Formula; Method; Shortest La–S bond distance between the central atom and a ligand [Å]; Longest La-S bond length, centre to ligand [Å]; IAO partial charge of the central La atom [e]; net Bader charge on the La center [e]; r(M···M) between the two central atoms [Å]
gaseous [La(SMe)3]2; PBE0-D3(BJ); 2.680; 2.912; 0.86; 1.91; 3.477